{"compound": "CaNNa", "space_group": "P4/nmm", "method": "a learned potential, on a structure that the potential relaxed and DFT didn't", "volume by a learned potential, on a structure that it relaxed and DFT didn't [Å³ per atom]": 19.17, "formation energy by a learned potential, on a structure that it relaxed and DFT didn't [eV per atom]": -0.334, "energy above rivals by a learned potential, on a structure that it relaxed and DFT didn't [meV per atom]": 143}
{"compound": "LiMgAlF6", "space_group": "P42nm", "method": "HSE06", "energy of formation [eV per atom]": -3.59}
{"compound": "AlFe₂V", "space_group": "Cmcm", "method": "r2SCAN", "energy of formation [eV per atom]": -0.22}
{"compound": "ErTiGe", "space_group": "P4/nmm", "method": "PBE", "density [g/cm³]": 7.71, "energy above competing phases [meV/atom]": -22, "states at Fermi level [per eV per atom]": 0.82}
{"compound": "ZnFe2TcO6", "space_group": "R-3", "method": "r2SCAN", "largest atomic moment [μB]": 3.81, "magnetisation [T]": 0.00}
{"compound": "hexagonal Cr₂N", "system": "spin polarisation off", "measured": "Cr2N (P-31m): bulk modulus 275 GPa", "method": "r2SCAN", "bulk modulus [GPa]": 310}
{"compound": "BaSrZr2O3N2", "space_group": "P4/nmm", "method": "PBEsol", "energy of formation [eV per atom]": -2.51}
{"compound": "AlF₆Li₂Na", "space_group": "Pna2₁", "method": "PBE0", "energy of formation [eV per atom]": -3.33}
{"compound": "Ba8Co8O23", "space_group": "P1", "method": "r²SCAN+U", "volume [Å³ per atom]": 13.7}
{"compound": "LuZnIn", "space_group": "P-62m", "method": "r2SCAN", "net moment [μB per atom]": 0.00}
{"compound": "GaIrTh", "space_group": "P-62m", "method": "r2SCAN", "volume [Å³ per atom]": 20.6}
{"compound": "lambda-BLaO₃", "measured": "BLaO3 (high-temperature monoclinic, P21/m): density 5.12 g/cm³ (X-ray density)", "method": "r2SCAN", "density [g/cm³]": 5.30, "energy above competing phases [meV/atom]": -69, "cohesive energy [eV/atom]": 7.07}
{"compound": "H₄Si", "space_group": "P2₁/c", "method": "r²SCAN+rVV10", "energy of formation [eV per atom]": 0.00}
{"compound": "LaRh3Ga2", "space_group": "P6/mmm", "method": "PBEsol", "net moment [μB per atom]": 0.00}
{"compound": "CaCdSiS4", "space_group": "I-4", "method": "r2SCAN", "volume [Å³ per atom]": 26.8}
{"compound": "Co₂Ge₃Na₄O₁₀", "space_group": "C2/m", "method": "r²SCAN+U", "theoretical band gap [eV]": 2.43}